Computed values

beta-gallium oxide in C2/m, Mg_Ga, octahedral Ga position, defect charge -1, N_defect = 1 x 10^20 cm^-3, carrier scattering of phonons omitted by r2SCAN + T-matrix and Boltzmann transport (remark: this method missed its lab check on dopants that give free carriers; the defect's scattering is probably a little low) => mean phonon-defect scattering rate at 1.5 THz (force-constant perturbation only) 0.15 ns⁻¹, mean phonon-defect scattering rate at 2 THz (force-constant perturbation only) 0.63 ns⁻¹, mean phonon-defect scattering rate at 3 THz (force-constant perturbation only) 3.0 ns⁻¹, mean phonon-defect scattering rate at 4 THz (force-constant perturbation only) 10 ns⁻¹, mean phonon-defect scattering rate at 6 THz (force-constant perturbation only) 17 ns⁻¹
diamond (carbon), Ba_C, uncharged defects, concentration 1×10^20 cm^-3 by r2SCAN + T-matrix and Boltzmann transport (remark: this method missed its lab check) => mean phonon-defect scattering rate at 4 THz (force-constant perturbation only) 0.35 ns⁻¹, mean phonon-defect scattering rate at 6 THz (force-constant perturbation only) 1.9 ns⁻¹, mean phonon-defect scattering rate at 8 THz (force-constant perturbation only) 6.6 ns⁻¹, mean phonon-defect scattering rate at 12 THz (force-constant perturbation only) 59 ns⁻¹, mean phonon-defect scattering rate at 16 THz (force-constant perturbation only) 240 ns⁻¹, mean phonon-defect scattering rate at 24 THz (force-constant perturbation only) 170 ns⁻¹
4H-SiC in P63mc, Mn on Si's site, 4H polytype, quasi-cubic (k) Si site, charge -2, 5 unpaired electrons, no free-carrier scattering, 1e20 defects/cm³ by r2SCAN + T-matrix and Boltzmann transport (remark: this method missed its lab check on dopants that give free carriers; the defect's scattering is probably a little low; leaves out scattering by the defect's spin or reorientation) => mean phonon-defect scattering rate at 2 THz (force-constant perturbation only) 0.11 ns⁻¹, mean phonon-defect scattering rate at 3 THz (force-constant perturbation only) 0.56 ns⁻¹, mean phonon-defect scattering rate at 4 THz (force-constant perturbation only) 2.0 ns⁻¹, mean phonon-defect scattering rate at 6 THz (force-constant perturbation only) 26 ns⁻¹, mean phonon-defect scattering rate at 8 THz (force-constant perturbation only) 150 ns⁻¹, mean phonon-defect scattering rate at 12 THz (force-constant perturbation only) 86 ns⁻¹